When a Ga atom (with a share of the trapped electrons; neighbours O at 1.83, 1.89 and 1.91 Å; nearest metal In at 2.66 Å; 1.68 Å from the defect) at an O vacancy (charge 0; the missing O was bonded to 1 In, 1 Ga and 1 Zn; nearest metals In at 1.6 Å, Ga at 1.7 Å, Zn at 2.2 Å, Zn at 3.0 Å and Ga at 3.6 Å) in amorphous InGaZnO4 is calculated with HSE06 on r2SCAN geometries (remark: such values missed their lab check; a learned potential made the glass), the C_Q(⁷¹Ga) is -11.8 MHz and the asymmetry parameter of the nuclear quadrupole interaction is 0.78.